LDA run on Mn3Ge (P63/mmc) finished: net magnetic moment μ = 0.93 μB/atom; vs experiment: Mn3Ge (D0_22, I4/mmm): saturation moment per atom 0.23 μB (298 K, composition Mn3.4Ge)
PBEsol run on FeTiN (P4/nmm) finished: net magnetic moment μ = 0.62 μB/atom
LDA run on Cu5MnSb (P4/mmm) finished: net magnetic moment μ = 0.56 μB/atom
PBEsol run on ordered Ta0.75Nb0.25Co2Ga (Pm-3m), AFM, alternating (001) planes finished: net magnetic moment μ = 0.00 μB/atom
r2SCAN run on Nb2Co (P-3m1), -3% biaxial strain in the (0001) plane finished: net magnetic moment μ = 0.41 μB/atom
LDA run on FeRuBi2O6 (P4/mmm), at 10 gigapascals finished: net magnetic moment μ = 0.49 μB/atom
PBEsol+D3(BJ) run on C4H10Br2CuN10 (P-1) finished: net magnetic moment μ = 0.04 μB/atom
r2SCAN run on Ag2RhSrF8 (I-4m2) finished: net magnetic moment μ = 0.08 μB/atom